formula, symmetry, case, theory, remark, smallest-magnitude principal value of the ¹⁷⁷Hf hyperfine tensor [MHz], hafnium-177 hyperfine interaction tensor eigenvalue with the middle absolute value [MHz], principal component of A(¹⁷⁷Hf) with the largest absolute value [MHz]
monoclinic hafnium dioxide, -, "W–Y complex (W_Hf–Y_Hf), charge -1, spin 1, about C1 symmetry, nucleus: Hf with 7 O at 2.04 to 2.24 Å, 3.4 Å from the atom with the most spin", HSE06, hardly checked against measurements for such a metal; the isotropic part lacks core polarization, 7.94, 8.40, 8.96
HfZrO4, Pc, "Ga on Hf's site next to La on Zr's site, polar orthorhombic phase, Hf and Zr in alternate (001) planes, charge -1, spin 1/2, about C1 symmetry, nucleus: Hf with 7 O at 2.02 to 2.31 Å, 2.12 Å from the atom with the most spin", HSE06, this charge is never the stable one; the isotropic part lacks core polarization, -2.50, -6.34, -6.88